DFT results

* GaGeO3 in P-31m, #162: HSE06+BSE index of refraction n at a wavelength of 589 nm accounting for electron-hole attraction 2.001
* HfZr3O8 in P422: HSE06+BSE index of refraction n at a wavelength of 589 nm accounting for electron-hole attraction 2.350
* Mg4CaSrO6 in C2, #5: HSE06+BSE index of refraction n at a wavelength of 589 nm accounting for electron-hole attraction 1.957
* Ga5BN6 in P-62m, #189: HSE06+BSE index of refraction n at a wavelength of 589 nm accounting for electron-hole attraction 2.442
* RbCsH2Br4 in I422, #97: HSE06+BSE index of refraction n at a wavelength of 589 nm accounting for electron-hole attraction 1.863
* Al2SiGeO6 in P31m, #157: HSE06+BSE index of refraction n at a wavelength of 589 nm accounting for electron-hole attraction 1.885